Crystal  Space group  System  Theory  Result  observed
monoclinic Co2NiSi3P6  No. 5  +2.4% biaxial strain in the (010) plane  OFR2  density of states within about 0.4 eV of the Fermi level 0.493 states/eV per atom; energy relative to the unstrained cell 8.372 meV/atom; mean in-plane stress, positive in tension 3.486 GPa  -
CoPt5  P-62m  -  LDA  density of states within about 0.2 eV of the Fermi level 1.577 states/eV per atom; spin polarisation near the Fermi level -30.71 %; largest spin moment on one atom 1.997 μB  -
cubic LiScNiSi (lithium scandium nickel silicide)  No. 216  +1.2% biaxial strain in the (001) plane  WC  calculated smallest direct gap 1.068 eV  -
rhombohedral GaAlNP  No. 160  -  r2SCAN  lattice constant a 3.519 Å; lattice constant c 17.36 Å; density 3.792 g/cm³; mean distance to the nearest neighbour 2.033 Å; shortest distance from Ga to its first shell of neighbours 2.117 Å; longest distance from Ga to its first shell of neighbours 2.323 Å  -
trigonal YSc4AlN6 (yttrium scandium aluminum nitride)  No. 164  -  PET-OMAD-S (machine-learned potential)  volume 11 Å³/atom  -
monoclinic LaNbO4 (lanthanum niobium oxide)  No. 13  on the lattice of LuNbO4  r2SCAN+D3(BJ)-ATM  lowest optical phonon at the zone centre (negative if imaginary) 96.19 cm⁻¹; mean electronic relative permittivity 4.913; long-wavelength refractive index (mean over directions) 2.216  unstrained LaNbO4 (C2/c): refractive index = 2.087 (at 589 nm, least principal value)
orthorhombic Ti3Mo2WGe2Si  No. 38  -  HISS  bulk modulus 208 GPa  -
cubic LiTiRhSi (lithium titanium rhodium silicide)  No. 216  -  LDA  elastic constant C44 136.7 GPa; Poisson's ratio (Hill average) 0.271; longitudinal speed of sound in a polycrystal 7.048 km/s; transverse speed of sound in a polycrystal 3.948 km/s; elastic Debye temperature 563.0 K  -